Computed values

NaLa3O4 [Pm-3m] by r2SCAN => calculated density 6.40 g/cm3, energy relative to the most stable decomposition products 135 meV atom⁻¹, density of states at the Fermi energy 0.23 per eV per atom
alpha-GeSe by r²SCAN+rVV10 => calculated density 5.32 g/cm3, energy relative to the most stable decomposition products 29 meV atom⁻¹, cohesion energy 3.59 eV per atom [expt.: density 5.52 g/cm³ (orthorhombic), cohesive energy 642 kJ/mol (heats of formation)]